Calculated properties

formula	symmetry	case	theory	result
lead diselenide	I4/mcm, tetragonal	-	r2SCAN-L	calculated energy gap between occupied and unoccupied states 0.017 eV
Sb2AsS2	C2/m, monoclinic	-	LDA	calculated energy gap between occupied and unoccupied states 0.086 eV
Hg4Zn2Se3Te3	Pm	Ga substituting for Hg (site 4 of 4), 1 in 8	LDA	calculated energy gap between occupied and unoccupied states 0.000 eV
Mg3Ta6O11	P-3m1, trigonal	oxygen-site bromine (BrO) (next to 4 Ta), 1 in 22	r2SCAN+rVV10	calculated energy gap between occupied and unoccupied states 0.000 eV
hexagonal tungsten disilicide	-	silicon-site bismuth (BiSi), 1 in 18	LDA	calculated energy gap between occupied and unoccupied states 0.000 eV
In3Al3N5P	Cm	-	r2SCAN-L	calculated energy gap between occupied and unoccupied states 0.000 eV
Hf3N2O3	Cmc21, orthorhombic	neutral nitrogen interstitial (N_i), 32-atom cell	GGA-PBEsol	calculated energy gap between occupied and unoccupied states 0.579 eV
NiCdF6	R-3	neutral Ni interstitial, 32-atom cell	HSE	calculated energy gap between occupied and unoccupied states 0.480 eV; total magnetization of the cell 4 μB; max. atomic spin moment m_s 1.752 μB
Cd7ZnS8	Imm2, orthorhombic	-	WC	calculated energy gap between occupied and unoccupied states 0.157 eV
CaLa2RuO6	P21/c	Ag substituting for Ca, 1 in 4	EV93	calculated energy gap between occupied and unoccupied states 0.000 eV
MgCdHg3Te5	Cm, monoclinic	-	rSCAN	calculated energy gap between occupied and unoccupied states 0.151 eV
Ga4Al4NP7	P1, triclinic	gallium-site lead (PbGa) (site 3 of 4), 1 in 8	HSE	calculated energy gap between occupied and unoccupied states 0.000 eV